First-principles data

When hexagonal Y₅Si₃ (P6₃/mcm) (-1.5% uniaxial deformation along [0001], cell otherwise fixed) is calculated with PET-OMAD-S (machine-learned potential), the strain energy Es is 1.821 meV/atom and the stress along the uniaxial loading direction (positive for tension) is -1.633 GPa.

When trigonal TiO₂ (P3₂21) (+1.6% axial strain in the [11̄00] direction) is calculated with PET-MAD-S 1.6 (machine-learned potential), the strain energy Es is 0.636 meV/atom and the stress along the uniaxial loading direction (positive for tension) is 0.621 GPa.

We ran PET-MAD-S 1.6 (machine-learned potential) on NbP (I41md) (+1.5% biaxial strain in the (100) plane) and found that its strain energy Es is 6.269 meV/atom and its half-trace of the in-plane stress tensor (compression negative) is 4.115 GPa.

When tetragonal ordered Hg₀.₈Zn₀.₂Te (I4̄m2) (+0.75% (110) biaxial strain) is calculated with AM05, the strain energy Es is 0.474 meV/atom and the half-trace of the in-plane stress tensor (compression negative) is 0.281 GPa.

When tetragonal ordered W₀.₇₅Mo₀.₂₅O₃ (P4mm) (+2% (001) biaxial strain) is calculated with PET-OMat-S (machine-learned potential), the strain energy Es is 16.51 meV/atom and the half-trace of the in-plane stress tensor (compression negative) is 9.371 GPa.

When trigonal ordered In₀.₇₅Ga₀.₂₅Te₀.₅S₀.₅ (P3m1) (-0.75% (0001) biaxial strain) is calculated with PET-MAD-S 1.6+D3(BJ) (machine-learned potential), the strain energy Es is 0.886 meV/atom and the half-trace of the in-plane stress tensor (compression negative) is -0.650 GPa.

We ran GGA-PBEsol on rhombohedral ordered AlAs₀.₅Sb₀.₅ (R3m) (+2.4% [0001]/[11̄00] shear strain) and found that its strain energy Es is 1.334 meV/atom and its shear stress is 0.679 GPa.

When monoclinic CeHf₃Si₄ (Pm) (-1% axial strain in the [100] direction) is calculated with SevenNet-l3i5 (machine-learned potential), the strain energy Es is 1.050 meV/atom and the stress along the uniaxial loading direction (positive for tension) is -1.828 GPa.

When orthorhombic TiTaNbN₃ (Imm2) (+3.6% (010) biaxial strain, out-of-plane dimension fixed) is calculated with SevenNet-0 (machine-learned potential), the strain energy Es is 52.92 meV/atom and the half-trace of the in-plane stress tensor (compression negative) is 20.09 GPa.

We ran PET-OMat-S (machine-learned potential) on monoclinic Si₈C₅Ge₃ (Cm) (-2.4% axial strain in the [001] direction) and found that its strain energy Es is 5.428 meV/atom and its stress along the uniaxial loading direction (positive for tension) is -5.221 GPa.

When hexagonal InScO₃ (P6₃/mmc) (+0.5% (0001) biaxial strain) is calculated with GGA-PBEsol, the strain energy Es is 0.643 meV/atom and the half-trace of the in-plane stress tensor (compression negative) is 1.792 GPa.

When cubic BP (+1.6% (001) biaxial strain) is calculated with GGA-PBE, the strain energy Es is 6.794 meV/atom and the half-trace of the in-plane stress tensor (compression negative) is 5.769 GPa.

When monoclinic ordered Zr₀.₂₅Ti₀.₇₅WSi₂ (Pm) (-1.5% axial strain in the [100] direction) is calculated with MACE-MPA-0 (machine-learned potential) (remark: doubtful: it relaxed to a cell whose proportions differ from the given one's by over 8%), the strain energy Es is 1.353 meV/atom and the stress along the uniaxial loading direction (positive for tension) is -1.995 GPa.

We ran GGA-PBEsol on orthorhombic Rb₂Ni₃S₄ (Fmmm) (-0.75% axial strain in the [010] direction) and found that its strain energy Es is 0.248 meV/atom and its stress along the uniaxial loading direction (positive for tension) is -0.457 GPa.

When rhombohedral ordered Ga₁.₅Al₀.₅O₃ (R3) (-3% (0001) biaxial strain) is calculated with GFN1-xTB (tight binding), the strain energy Es is 18.60 meV/atom and the half-trace of the in-plane stress tensor (compression negative) is -10.02 GPa.

We ran AM05 on monoclinic GeSn₂N₄ (P2₁/m) (+1% axial strain in the [001] direction) and found that its strain energy Es is 0.468 meV/atom and its stress along the uniaxial loading direction (positive for tension) is 0.977 GPa.